DFT results

Sc4IrNi2Zn in R-3m; r²SCAN; density of states N(E) averaged over approximately E$_{F}$ ± 0.4 eV 0.596 states/eV per atom
Au$_{2}$In$_{2}$Sn in P3m1; PBEsol; volume per atom 24 Å3/atom
Co$_{2}$InS$_{2}$ in I4/mmm; SevenNet-0 (machine-learned potential); volume per atom 18 Å3/atom
MoAs (molybdenum monoarsenide) in I4$_{1}$md; LAK; volume per atom 17 Å3/atom
MoMnCoGa in F-43m; MACE-MPA-0 (machine-learned potential); Hill-averaged Poisson ratio 0.347; polycrystalline longitudinal sound velocity 5.451 km s⁻¹; polycrystalline transverse sound velocity 2.636 km s⁻¹; elastic-constant Debye temperature T$_{D}$ 376.8 K
In$_{2}$Cu$_{5}$Ir$_{5}$ in P2/c, superlattice, 2/2 stacking; PBEsol; volume per atom 14 Å3/atom
RbZnP in P6$_{3}$/mmc; PET-MAD-S 1.6+D3(BJ) (machine-learned potential); G$_{VRH}$ 31.78 GPa; VRH Young's modulus 76.63 GPa; elastic modulus C$_{11}$ 119.2 GPa; elastic modulus C$_{12}$ 28.03 GPa; elastic modulus C$_{13}$ 12.92 GPa; elastic modulus C$_{33}$ 65.21 GPa
Ti$_{6}$SnPb in Pm-3, superlattice, 1/1 stacking; r²SCAN; formation enthalpy -0.2 eV atom⁻¹